Simulation summary

N trapped at a vacancy of W in W2C in P-31m was studied in DFT (r2SCAN) (remark: not checked against measurements; the lowest interstitial has a host atom off its site, which may take a high barrier to reach; in the undisturbed crystal it would dissolve less, bind to vacancies more strongly and perhaps move faster), where its log₁₀(N_vac/N_host) for a trapped N fraction of 0.5 at T = 100 °C equals -13.3, its log₁₀(N_vac/N_host) for a trapped N fraction of 0.5 at T = 400 °C equals -7.4 and its log₁₀(N_vac/N_host) for a trapped N fraction of 0.5 at T = 800 °C equals -4.7.